Calculated properties

Calculations on scandium tin oxide (Sc₃SnO) (Pm3̄m) with r2SCAN yield a 11 component of the elastic stiffness tensor in Voigt notation of 136 GPa, a 12 component of the elastic stiffness tensor in Voigt notation of 94.1 GPa and a 44 component of the elastic stiffness tensor in Voigt notation of 44.7 GPa.
Calculations on the Ta-Nb-Mo compound TaNb₂Mo (I4/mmm) with r2SCAN yield a bulk elastic modulus of 201 GPa.
With r2SCAN, we obtain for the Zr-Mn-In compound Zr₂Mn₂In (Cmmm) a DOS(E_F) of 0.83 per eV per atom.
Calculations on rubidium silver indium bromide (RbAg₂InBr₆) (R3) with r2SCAN+rVV10 shifted to the HSE06 gap yield an ordinary index n_o at 589 nm (E ⊥ c) of 2.06 and a real part of the refractive index for E ∥ c at 589 nm of 2.07.
With r2SCAN+rVV10, we obtain for barium gallium selenide (Ba₅Ga₂Se₈) (Cmce) an average Bader volume per Ba atom of 27.1 Å^3, an average Bader volume per Ga atom of 13.9 Å^3 and an average Bader volume per Se atom of 35.6 Å^3.
Calculations on Cs3PaSe8 (I-42m) with r2SCAN+rVV10 yield a theoretical smallest valence-to-conduction band separation at the same k-point of 1.60 eV and a theoretical E_g^SOC of 1.33 eV.
With r2SCAN, we obtain for LiBiGe₂O₆ (C2/c) a shortest Ge–O distance of 1.73 Å, a shortest Li–O distance of 1.95 Å and a shortest Bi–O distance of 2.20 Å.
Calculations on Mg14ZnFeO16 (Pmmm) with r2SCAN+U yield a band gap pressure coefficient of 37.6 meV/GPa, a theoretical dE_g/d ln V of -6.36 eV, a slope of ln(magnetic moment) vs. ln(volume) of 0.04 and an inverse volume compressibility of 169 GPa.
Calculations on scandium palladium germanide (Sc₂PdGe₂) (C2/m) with r2SCAN yield a shortest Pd–Ge distance of 2.46 Å and a shortest Sc–Ge distance of 2.78 Å.
Calculations on Li₈SbS₆ (R3̄) with r2SCAN yield a main component V_zz of the EFG tensor at Sb of -0.059 ×10²¹ V/m², an antimony electric field gradient (EFG) asymmetry parameter of 0.36, an unsigned quadrupole coupling constant (QCC) of Sb of 0.778 MHz, a highest NQR transition frequency for Sb of 0.228 MHz, a main component V_zz of the EFG tensor at S of 10.0 ×10²¹ V/m² and a sulfur electric field gradient (EFG) asymmetry parameter of 0.10.
With r2SCAN, we obtain for lithium mercury oxide (Li₂HgO₂) (I4/mmm) a shortest Li–O distance of 1.93 Å and a shortest Hg–O distance of 1.98 Å.
Calculations on Ag₂BeSiS₄ (I4̄) with r2SCAN yield an energy above the hull (EAH) of 0.0 meV per atom, a cohesive energy of the solid of 3.91 eV per atom and a ρ_calc of 4.14 g/cm³.
With r2SCAN shifted to the HSE06 gap, we obtain for barium mercury palladium fluoride (BaHgPdF₆) (C2) a RI (long-wavelength limit) of 1.73, an ion-clamped dielectric constant of 3.00, a refractive index at 589 nm of 1.77, a static electronic birefringence of 0.096, an optical birefringence at 589 nm of 0.123 and a V_d of 25.
With r2SCAN+U, we obtain for rubidium cerium tin chloride (RbCeSn₂Cl₈) (C2/m) a magnetic moment on the cerium atom of 0.99 μB.
Calculations on cesium indium chloride (Cs₃InCl₄) (Cmcm) with r2SCAN+rVV10 yield an energy spacing of the two uppermost valence bands of 0.00 eV.
With r2SCAN shifted to the HSE06 gap, we obtain for silver lead bismuth fluoride (AgPbBiF₆) (P3̄1c) an ordinary index n_o at 589 nm (E ⊥ c) of 1.74 and a real part of the refractive index for E ∥ c at 589 nm of 1.71.
With r2SCAN, we obtain for yttrium silver germanide (Y₂AgGe₂) (P4/mbm) a product of resistivity and electron mean free path along the least favourable axis of 19.3 ×10⁻¹⁶ Ω m².
With r2SCAN + spin-orbit coupling, we obtain for calcium scandium hafnium oxide (CaSc₂HfO₆) (R3) an energy separation of the spin-split valence bands of 3 meV, a valence-band spin-splitting coefficient α of 0.06 eV Å and a spin splitting of the conduction band of 39 meV.
Calculations on NiPt3 (I4/mmm) with r2SCAN yield a Ni 3d PDOS at E_F (states/eV/Ni atom) of 1.68 and a Pt 5d PDOS at E_F (states/eV/Pt atom) of 0.99.
Calculations on the Y-Fe-Bi compound Y₁₂Fe₆Bi (Im3̄) with r2SCAN yield a main component V_zz of the EFG tensor at Y of -7.15 ×10²¹ V/m², an yttrium electric field gradient (EFG) asymmetry parameter of 0.58, a main component V_zz of the EFG tensor at Fe of -4.56 ×10²¹ V/m², an iron electric field gradient (EFG) asymmetry parameter of 0.14 and a main component V_zz of the EFG tensor at Bi of 0.00 ×10²¹ V/m².
With r2SCAN+rVV10, we obtain for lithium lanthanum telluride (LiLa₅Te₈) (I4̄) a theoretical energy gap of 1.37 eV.
Calculations on KCoVSe3 (P21/m) with r2SCAN yield an energy above the hull (EAH) of 9 meV per atom, a cohesive energy of the solid of 3.88 eV per atom and a ρ_calc of 4.56 g/cm³.
Calculations on Zr2SnSiTe2 (P-4m2) with r2SCAN yield an average Bader volume per Zr atom of 15.1 Å^3, an average Bader volume per Sn atom of 23.5 Å^3, an average Bader volume per Si atom of 21.7 Å^3 and an average Bader volume per Te atom of 30.7 Å^3.
With r2SCAN+rVV10 shifted to the HSE06 gap, we obtain for NaBNH₅ (sodium amidoborane) (Pbca) an optical absorption edge at 1 μm⁻¹ (direct transitions only) of 6.09 eV, a theoretical onset–gap separation (E_onset − E_gap) of 0.54 eV, an optical absorption edge at 10 μm⁻¹ (direct transitions only) of 7.03 eV, a coefficient of direct absorption for 589 nm light of 0.00 per μm and an ideal solar cell efficiency η (thickness L = 0.5 μm, direct absorption) of 0.0 %.